AgMg2F5 (Cmcm, No. 63) by GGA-PBEsol (remark: doubtful) => directionally averaged hole effective mass (harmonic mean) 4.127 m0
C3H5N9 (P-1, No. 2) by r2SCAN+D3(BJ) (remark: doubtful) => directionally averaged hole effective mass (harmonic mean) 5.390 m0
Sn2CrHf6 (P-62m, No. 189), +3.6% biaxial strain parallel to (10-10), zero out-of-plane strain by MACE-MPA-0 (machine-learned potential) => E_strained − E_unstrained 35.22 meV per atom, average of the two in-plane principal stresses (tension taken as positive) 6.911 GPa
Al5NiCu4 (P4/mmm, No. 123) by r²SCAN => density of states within about 0.2 eV of the Fermi energy 0.210 states/eV per atom
RbMgSb (P4/nmm) by TASK => theoretical energy gap 2.57 eV
Ru2LuLaO6 (R3, No. 146) by HSE03 => net spin moment 0.20 μB per atom
Cu2CdSnSe3Te (Ama2) by GGA-PBEsol => ΔHf -0.29 eV atom⁻¹
Au2HgSiSSe3 (Cm) by r2SCANh => lowest photon energy hν with α ≥ 10 μm⁻¹ 2.657 eV, R(589 nm) 26.95 %, optical constant n at 589 nm 3.154, 589 nm extinction coefficient 0.122, optical constant n at 193 nm 1.962, 193 nm extinction coefficient 1.710
Hf4MgN5 (Immm, No. 71) by r²SCAN => θD^el 574.0 K
In2Ga2P3Sb (Cm) by r²SCAN => average volume per atom 25.1 Å3/atom
Cr3NbCN3 (P3m1, No. 156) by RPA@PBEsol (remark: doubtful: it includes the strain energy of another functional's geometry) => ΔHf -0.43 eV atom⁻¹
La4NbZrO10 (Amm2) by MACE-MPA-0 (machine-learned potential) => min. optical phonon freq. at Γ (imag. as negative) -142.2 cm^-1